Formula	System	Functional	Remark	Energy from the valence band maximum to the vacuum level (average of both surfaces) [eV]	Electron affinity referenced to the mean vacuum level of the two surfaces [eV]	Calculated E_g (counting any surface states) [eV]
slab model of the monoclinic ZrO2 (100) surface (P21/c, free-standing, 6 cation layers)	with 1 × (3 O replaced by 2 N) on each face per 28 Å² cell	HSE06 on r²SCAN+rVV10 geometries	not checked against measurements; the k-mesh can miss a band edge	6.12	2.29	3.84